Calculated properties

formula  symmetry  system  functional  remark  result
Aurivillius-phase strontium bismuth tantalum oxide  Cmc2₁  Sr-site In  r2SCAN with HSE06 band edges  this method missed its lab check  highest stable charge 1 e; lowest stable charge -1 e
transition state in the aqueous cleavage of the Si-C bond of Si(CH3)2(OH)-CH3 (a cluster model of a low-k organosilicate) by OH⁻  -  3 further explicit waters, etchant at 1 mol/L, direct path with no adduct; at this point: Si-O forms, Si-C breaks and H transfer  ωB97M-V/SMD//B3LYP-D4  -  Si-C Wiberg bond order (bond to the leaving group) 0.26; intrinsic atomic orbital charge on the central Si 1.63 e; intrinsic atomic orbital charge on the leaving C -1.04 e; Si-O Wiberg bond order (forming bond) 0.64
monolayer MoS₂ with an adsorbed Mo_5 cluster  -  unreacted with the surface  rev-vdW-DF2  the same calculation in r2SCAN+rVV10 missed its lab check; rests on an intact structure that is metastable against reacting with the surface; the flat form isn't level  energy of the heaped or upright form less the flat-lying form -1.67 eV
a shorted capacitor of tetragonal (P4mm) BaTiO3 (001) between Au(001) electrodes  -  17 cation planes thick, ending in TiO2, fcc Au strained to fit the film, abrupt single-domain model, at the interface that the polarization points away from  r2SCAN+rVV10  not checked against measurements  distance from the film's outermost cations to the electrode's first plane 2.55 Å; buckling of the electrode's first plane 0.00 Å; Bader charge of the nearer half of the electrode 0.49 e/nm²; mean Bader charge of the film's outermost O -1.20 e; greatest height of the film's O beyond its outermost cations 0.11 Å
W in place of one Ir atom 4.6 Å below the stepped Ir(211) surface  -  -  BEEF-vdW on rescaled rev-vdW-DF2 geometries  the same calculation in rev-vdW-DF2 missed its lab check on pure metals  substitution energy (W taken from solid W, Ir returned to solid Ir) -1.04 eV
beta-Si3N4  P63/m  Cr on Si's site, neutral, 2 unpaired electrons, 1e20 defects/cm³  HSE06 (partly with r2SCAN force constants) + T-matrix and Boltzmann transport  the same calculation in r2SCAN missed its lab check; leaves out scattering by the defect's spin or reorientation; this method makes the pure crystal's conductivity far too high  mean phonon-defect scattering rate (2 THz) 0.49 ns⁻¹; mean phonon-defect scattering rate (3 THz) 6.4 ns⁻¹; mean phonon-defect scattering rate (4 THz) 17 ns⁻¹; mean phonon-defect scattering rate (6 THz) 150 ns⁻¹; mean phonon-defect scattering rate (8 THz) 120 ns⁻¹; mean phonon-defect scattering rate (12 THz) 96 ns⁻¹
intergranular diffusion of Cu along the Σ5 (210)[001] symmetrical tilt boundary in fcc Al  -  -  r2SCAN  this method missed its lab check  energy of the substitutional Cu above the most stable state of Cu there 0.28 eV; energy of the pair of substitutional Cu and a vacancy on Al sites above the most stable state of Cu there 0.64 eV; energy of the Cu interstitial or interstitialcy above the most stable state of Cu there 0.00 eV
conversion of [Zn(H₂O)₆]²⁺ to dissolved [Zn(C₂O₄)(H₂O)₄] in water with uptake of one C₂O₄²⁻ and loss of 2 H₂O  -  ligand, in any protonation state: oxalate  ωB97M-V/C-PCM//B3LYP-D4 with no outer waters  the same calculation in ωB97M-V/SMD missed its lab check  log10 of the binding constant at 25 °C 18.7
hydroxylated ZrO₂(1̄11) in the monoclinic phase, with 4.5 bridging OH/nm²  -  reaction O-H* + MoOF4 → O-MoOF3* + HF, 1.33 nm² cell  r2SCAN+rVV10  not checked against measurements  reaction energy (from the separated reactants to the adsorbed products) -3.18 eV
α-cristobalite SiO₂(101) (4.9 single silanols/nm²)  -  ordered monolayer of the aminosilane C12H29NSi (O-H* + R-SiMe2(NMe2) → O-SiMe2R* + HNMe2, R = octyl), 2.45 molecules per nm², 2 per cell  rev-vdW-DF2  -  number of gauche bonds in the tails 0 per cell; mean number of bonds to the surface 1 per molecule; mean bond length from the molecule's Si to the surface's O 1.69 Å
bare monoclinic WO₃(001) substrate  -  ordered monolayer of the carboxylic acid C12H24O2 (R-COOH → RCOO* + H*, R = undecyl, H* on a surface anion), 1.84 molecules per nm², 1 per cell  optB88-vdW on rev-vdW-DF2 geometries  this kind of calculation missed its lab check; such changes were mostly too negative; protons moved, so the layer isn't quite the equation's product  change in work function on coating (the step in the vacuum level, with no band bending) -1.29 eV
θ-CuAl₂ (101)[010] symmetric tilt grain boundary with P replacing Al  -  1.08 solute atoms per nm²  PBEsol  not checked against measurements; a lower structure of the clean boundary exists  segregation energy from the same sort of site in bulk CuAl2 (negative if bound) (most stable site) -0.21 eV